formula & system & functional & remark & ⁸⁹Y principal hyperfine coupling constant (smallest in magnitude) [MHz] & intermediate-magnitude principal value of the ⁸⁹Y hyperfine tensor [MHz] & ⁸⁹Y HFC principal value (largest in magnitude) [MHz] \\
\hline
cubic Y$_{2}$O$_{3}$ & Cl$_\text{O}$ defect, charge -1, spin 1, about C1 symmetry, nucleus: Y with 6 O at 2.23 to 2.36 Å, 5.45 Å from the atom with the most spin & HSE06 hybrid DFT & hardly checked against measurements for such a metal; the orbital term is left out, and may be large; the isotropic part lacks core polarization & -8.01 & -8.45 & -12.2 \\
alpha-Al$_{2}$O$_{3}$ & Ga$_\text{Al}$-Y$_\text{Al}$, charge -1, spin 1/2, about C1 symmetry, nucleus: Y with 6 O at 2.03 to 2.34 Å, part of the defect, 2.75 Å from the atom with the most spin & HSE06 hybrid DFT & this charge is never the stable one; the isotropic part lacks core polarization & -15.9 & -17.5 & -22.6 \\